Computed values

RuLiCl6 (#148) was studied in PBEsol (remark: not the ground state), where its theoretical electronic band gap equals 0.00 eV.

Within rVV10, BaOCl (#12) (remark: doubtful) is found to have a direction-averaged hole mass mh (harmonic mean) of 5.285 m_0.

Within PBEsol+D3, AuNaH2 (#166) is found to have an electron effective mass of 0.20 m_0.

Ti3Zr (Cmmm) (on the lattice of Sc3Zr) was studied in LDA (VWN), where its net spin moment equals 0.00 μB/atom.